formula; case; method; Zn-F distance (bond that the reaction forms) [Å]; Zn-F Mayer bond order (bond that the reaction forms)
the product complex of the gas-phase ligand exchange Ga(C2H5)F2 + Zn(C2H5)2 → Ga(C2H5)2F + Zn(C2H5)F; singlet; ωB97X-D3(BJ); 1.96; 0.39